Simulation summary

| Crystal | Symmetry | Method | Result |
|---|---|---|---|
| Am2O2Br | C2/m, monoclinic | r²SCAN | plasma frequency 0.36 eV; vF,rms 0.53 ×10⁵ m/s; product of electrical resistivity ρ and carrier mean free path λ 231 ×10⁻¹⁶ Ω m²; minimum unscreened plasma frequency 0.17 eV; largest intraband plasma frequency 0.43 eV; best-axis ρλ 159 ×10⁻¹⁶ Ω m² |
| Sr2PdPt | Fm-3m, cubic | r²SCAN | plasma frequency 2.00 eV; vF,rms 5.98 ×10⁵ m/s; product of electrical resistivity ρ and carrier mean free path λ 79.3 ×10⁻¹⁶ Ω m² |
| NiPd3Se8 | C2/m, monoclinic | r²SCAN+rVV10 | plasma frequency 4.01 eV; vF,rms 5.55 ×10⁵ m/s; product of electrical resistivity ρ and carrier mean free path λ 18.0 ×10⁻¹⁶ Ω m²; minimum unscreened plasma frequency 3.73 eV; largest intraband plasma frequency 4.24 eV; best-axis ρλ 16.8 ×10⁻¹⁶ Ω m² |
| HfGaAl | Cmmm | r²SCAN | plasma frequency 4.21 eV; vF,rms 6.59 ×10⁵ m/s; product of electrical resistivity ρ and carrier mean free path λ 19.3 ×10⁻¹⁶ Ω m²; minimum unscreened plasma frequency 3.43 eV; largest intraband plasma frequency 4.61 eV; best-axis ρλ 15.5 ×10⁻¹⁶ Ω m² |
| Y3Ni2Pd | P4/mmm, tetragonal | r²SCAN | plasma frequency 5.73 eV; vF,rms 6.30 ×10⁵ m/s; product of electrical resistivity ρ and carrier mean free path λ 9.62 ×10⁻¹⁶ Ω m²; minimum unscreened plasma frequency 5.71 eV; largest intraband plasma frequency 5.76 eV; best-axis ρλ 9.45 ×10⁻¹⁶ Ω m² |
| BaSr5Au6 | Cmmm, orthorhombic | r²SCAN | plasma frequency 4.88 eV; vF,rms 6.18 ×10⁵ m/s; product of electrical resistivity ρ and carrier mean free path λ 13.5 ×10⁻¹⁶ Ω m²; minimum unscreened plasma frequency 4.77 eV; largest intraband plasma frequency 5.05 eV; best-axis ρλ 12.9 ×10⁻¹⁶ Ω m² |
| YSc2Pt9 | P4/mmm, tetragonal | r²SCAN | plasma frequency 4.46 eV; vF,rms 3.99 ×10⁵ m/s; product of electrical resistivity ρ and carrier mean free path λ 11.4 ×10⁻¹⁶ Ω m²; minimum unscreened plasma frequency 4.02 eV; largest intraband plasma frequency 4.66 eV; best-axis ρλ 10.6 ×10⁻¹⁶ Ω m² |
| Sn3O(PO4)3 | P21/m | r²SCAN | plasma frequency 1.62 eV; vF,rms 4.23 ×10⁵ m/s; product of electrical resistivity ρ and carrier mean free path λ 78.9 ×10⁻¹⁶ Ω m²; minimum unscreened plasma frequency 0.23 eV; largest intraband plasma frequency 2.76 eV; best-axis ρλ 27.2 ×10⁻¹⁶ Ω m² |
| YMnGa4 | Pmma | r²SCAN | plasma frequency 2.97 eV; vF,rms 4.15 ×10⁵ m/s; product of electrical resistivity ρ and carrier mean free path λ 24.9 ×10⁻¹⁶ Ω m²; minimum unscreened plasma frequency 2.53 eV; largest intraband plasma frequency 3.36 eV; best-axis ρλ 19.5 ×10⁻¹⁶ Ω m² |
| Sr6CaSn3N2 | Cmmm, orthorhombic | r²SCAN | plasma frequency 1.45 eV; vF,rms 4.80 ×10⁵ m/s; product of electrical resistivity ρ and carrier mean free path λ 117 ×10⁻¹⁶ Ω m²; minimum unscreened plasma frequency 0.54 eV; largest intraband plasma frequency 1.96 eV; best-axis ρλ 65.1 ×10⁻¹⁶ Ω m² |
| double perovskite Sr2GdIrO6 | - | r²SCAN | plasma frequency 1.55 eV; vF,rms 1.94 ×10⁵ m/s; product of electrical resistivity ρ and carrier mean free path λ 44.4 ×10⁻¹⁶ Ω m²; minimum unscreened plasma frequency 1.42 eV; largest intraband plasma frequency 1.67 eV; best-axis ρλ 38.8 ×10⁻¹⁶ Ω m² |
| FeTa2Se4 | C2/m | r²SCAN | plasma frequency 1.65 eV; vF,rms 2.75 ×10⁵ m/s; product of electrical resistivity ρ and carrier mean free path λ 52.4 ×10⁻¹⁶ Ω m²; minimum unscreened plasma frequency 0.91 eV; largest intraband plasma frequency 2.14 eV; best-axis ρλ 31.2 ×10⁻¹⁶ Ω m² |
| Sr2Zn4AlSi3 | P-4m2, tetragonal | r²SCAN | plasma frequency 4.11 eV; vF,rms 7.54 ×10⁵ m/s; product of electrical resistivity ρ and carrier mean free path λ 25.4 ×10⁻¹⁶ Ω m²; minimum unscreened plasma frequency 1.57 eV; largest intraband plasma frequency 4.91 eV; best-axis ρλ 18.5 ×10⁻¹⁶ Ω m² |
| Ba5Te4I | Immm, orthorhombic | r²SCAN+rVV10 | plasma frequency 2.37 eV; vF,rms 5.75 ×10⁵ m/s; product of electrical resistivity ρ and carrier mean free path λ 51.6 ×10⁻¹⁶ Ω m²; minimum unscreened plasma frequency 2.17 eV; largest intraband plasma frequency 2.53 eV; best-axis ρλ 45.1 ×10⁻¹⁶ Ω m² |
| Cu13Au2 | P-1, triclinic | r²SCAN | plasma frequency 7.23 eV; vF,rms 9.30 ×10⁵ m/s; product of electrical resistivity ρ and carrier mean free path λ 9.22 ×10⁻¹⁶ Ω m²; minimum unscreened plasma frequency 6.85 eV; largest intraband plasma frequency 7.69 eV; best-axis ρλ 8.43 ×10⁻¹⁶ Ω m² |
| Zr2Ti2BiAs | I4mm | r²SCAN | plasma frequency 2.05 eV; vF,rms 2.31 ×10⁵ m/s; product of electrical resistivity ρ and carrier mean free path λ 31.0 ×10⁻¹⁶ Ω m²; minimum unscreened plasma frequency 1.40 eV; largest intraband plasma frequency 2.30 eV; best-axis ρλ 24.7 ×10⁻¹⁶ Ω m² |
| Ta3Mn8Ga | P3m1, trigonal | r²SCAN | plasma frequency 1.14 eV; vF,rms 1.17 ×10⁵ m/s; product of electrical resistivity ρ and carrier mean free path λ 48.3 ×10⁻¹⁶ Ω m²; minimum unscreened plasma frequency 1.09 eV; largest intraband plasma frequency 1.24 eV; best-axis ρλ 41.7 ×10⁻¹⁶ Ω m² |
| SrIrGeSi2 | I4mm | r²SCAN | plasma frequency 4.05 eV; vF,rms 5.82 ×10⁵ m/s; product of electrical resistivity ρ and carrier mean free path λ 18.6 ×10⁻¹⁶ Ω m²; minimum unscreened plasma frequency 3.81 eV; largest intraband plasma frequency 4.48 eV; best-axis ρλ 15.2 ×10⁻¹⁶ Ω m² |
| Zr4GeSb7 | Pm | r²SCAN | plasma frequency 2.52 eV; vF,rms 4.58 ×10⁵ m/s; product of electrical resistivity ρ and carrier mean free path λ 37.7 ×10⁻¹⁶ Ω m²; minimum unscreened plasma frequency 1.07 eV; largest intraband plasma frequency 3.26 eV; best-axis ρλ 23.4 ×10⁻¹⁶ Ω m² |
| Ca2Pd6P | R-3m, rhombohedral | r²SCAN | plasma frequency 3.45 eV; vF,rms 5.45 ×10⁵ m/s; product of electrical resistivity ρ and carrier mean free path λ 23.9 ×10⁻¹⁶ Ω m²; minimum unscreened plasma frequency 3.44 eV; largest intraband plasma frequency 3.45 eV; best-axis ρλ 23.7 ×10⁻¹⁶ Ω m² |
| CaRh2B2 | I4/mmm, tetragonal | r²SCAN | plasma frequency 1.94 eV; vF,rms 5.28 ×10⁵ m/s; product of electrical resistivity ρ and carrier mean free path λ 72.6 ×10⁻¹⁶ Ω m²; minimum unscreened plasma frequency 1.61 eV; largest intraband plasma frequency 2.08 eV; best-axis ρλ 65.7 ×10⁻¹⁶ Ω m² |
| Fe3RhPd2 | Cmmm, orthorhombic | r²SCAN | plasma frequency 5.72 eV; vF,rms 4.77 ×10⁵ m/s; product of electrical resistivity ρ and carrier mean free path λ 9.39 ×10⁻¹⁶ Ω m²; minimum unscreened plasma frequency 5.41 eV; largest intraband plasma frequency 5.97 eV; best-axis ρλ 8.65 ×10⁻¹⁶ Ω m² |
| YNi4Cd | F-43m, cubic | r²SCAN | plasma frequency 3.38 eV; vF,rms 3.60 ×10⁵ m/s; product of electrical resistivity ρ and carrier mean free path λ 16.4 ×10⁻¹⁶ Ω m²; transport spin polarization Pt -30 % |
| CaFe2Ga2C | P4/mmm, tetragonal | r²SCAN | plasma frequency 2.52 eV; vF,rms 3.52 ×10⁵ m/s; product of electrical resistivity ρ and carrier mean free path λ 29.9 ×10⁻¹⁶ Ω m²; minimum unscreened plasma frequency 2.32 eV; largest intraband plasma frequency 2.61 eV; best-axis ρλ 28.5 ×10⁻¹⁶ Ω m² |
| La4Zn2Ga | R-3m, rhombohedral | r²SCAN | plasma frequency 2.53 eV; vF,rms 2.93 ×10⁵ m/s; product of electrical resistivity ρ and carrier mean free path λ 24.3 ×10⁻¹⁶ Ω m²; minimum unscreened plasma frequency 2.36 eV; largest intraband plasma frequency 2.61 eV; best-axis ρλ 22.7 ×10⁻¹⁶ Ω m² |
| SrCaPdZn | R3m | r²SCAN+rVV10 | plasma frequency 4.19 eV; vF,rms 6.17 ×10⁵ m/s; product of electrical resistivity ρ and carrier mean free path λ 18.7 ×10⁻¹⁶ Ω m²; minimum unscreened plasma frequency 4.04 eV; largest intraband plasma frequency 4.26 eV; best-axis ρλ 18.2 ×10⁻¹⁶ Ω m² |
| Fe3Ir | R-3m, rhombohedral | r²SCAN | plasma frequency 5.57 eV; vF,rms 6.31 ×10⁵ m/s; product of electrical resistivity ρ and carrier mean free path λ 11.2 ×10⁻¹⁶ Ω m²; minimum unscreened plasma frequency 5.23 eV; largest intraband plasma frequency 6.20 eV; best-axis ρλ 8.47 ×10⁻¹⁶ Ω m² |
| La2Pt4SnSi3 | P-4m2 | r²SCAN | plasma frequency 4.54 eV; vF,rms 5.26 ×10⁵ m/s; product of electrical resistivity ρ and carrier mean free path λ 13.5 ×10⁻¹⁶ Ω m²; minimum unscreened plasma frequency 2.69 eV; largest intraband plasma frequency 5.22 eV; best-axis ρλ 10.4 ×10⁻¹⁶ Ω m² |
| TiNiP | Pnma | r²SCAN | plasma frequency 2.16 eV; vF,rms 1.88 ×10⁵ m/s; product of electrical resistivity ρ and carrier mean free path λ 21.0 ×10⁻¹⁶ Ω m²; minimum unscreened plasma frequency 1.81 eV; largest intraband plasma frequency 2.51 eV; best-axis ρλ 15.5 ×10⁻¹⁶ Ω m² |
| ZrFe4B4 | P42/nmc, tetragonal | r²SCAN | plasma frequency 1.68 eV; vF,rms 1.83 ×10⁵ m/s; product of electrical resistivity ρ and carrier mean free path λ 35.4 ×10⁻¹⁶ Ω m²; minimum unscreened plasma frequency 1.27 eV; largest intraband plasma frequency 1.84 eV; best-axis ρλ 30.8 ×10⁻¹⁶ Ω m² |
| Ni5Cu2Ga2 | C2/m, monoclinic | r²SCAN | plasma frequency 4.39 eV; vF,rms 3.62 ×10⁵ m/s; product of electrical resistivity ρ and carrier mean free path λ 10.1 ×10⁻¹⁶ Ω m²; minimum unscreened plasma frequency 3.69 eV; largest intraband plasma frequency 4.92 eV; best-axis ρλ 8.84 ×10⁻¹⁶ Ω m² |
| MgRuZn | Imma, orthorhombic | r²SCAN | plasma frequency 5.20 eV; vF,rms 6.07 ×10⁵ m/s; product of electrical resistivity ρ and carrier mean free path λ 11.6 ×10⁻¹⁶ Ω m²; minimum unscreened plasma frequency 4.58 eV; largest intraband plasma frequency 5.58 eV; best-axis ρλ 9.34 ×10⁻¹⁶ Ω m² |